Within r2SCAN+rVV10, KNa2Bi (#225) is found to have a net moment of 0.0 μB per atom.